First-principles data

r2SCAN on r2SCAN+rVV10 geometries gives a free-standing (-111) slab of monoclinic (P21/c) HfO<sub>2</sub> with 6 cation layers (bare, doped with 1 Al for Hf and 1 interstitial H per 44 Å² cell, dopants in the second cation layer) (remark: not checked against measurements) a reaction energy for Al doping that consumes corundum and H<sub>2</sub>O and yields monoclinic HfO<sub>2</sub> of 0.878 eV per Al and a doping-induced change in the vacuum level difference (dopant-side surface minus opposite surface) of 0.16 eV.